First-principles data

formula  space group  case  theory  result
Ti2NbTe2  I4/mmm  -  HSE06+D3(BJ)  density of states within about 0.2 eV of the Fermi energy 0.436 states/eV per atom
AgTaS3  Cmcm  -  BEEF-vdW  density of states within about 0.2 eV of the Fermi energy 0.027 states/eV per atom
YPt2Pd  P4/mmm  -  LDA  density of states within about 0.2 eV of the Fermi energy 0.724 states/eV per atom; mean Fermi velocity ⟨vF⟩ 3.817 10⁵ m/s
Ti2TaZrN4  I4/mmm  lattice parameters set to Ti2TaNbN4 values  LDA  density of states within about 0.2 eV of the Fermi energy 0.400 states/eV per atom